Simulation summary

DFT-HSE06 gives NaGe<sub>2</sub>Br<sub>5</sub> in C2, monoclinic (window: 150 450) (remark: relaxed again to a c axis 9% longer than its try's) a HSE06 maximum zone-center phonon frequency without the non-analytical term correction of 200 cm-1.
r2SCAN+rVV10 predicts that the (0001) facet of Cu<sub>2</sub>MnTe<sub>2</sub> in R-3m, rhombohedral has a specific surface energy of 0.25 J m-2.